1. monoclinic Cr₃Li₃Mg₂O₁₆Si₄ (C2/m): r²SCAN+U formation enthalpy -2.73 eV atom⁻¹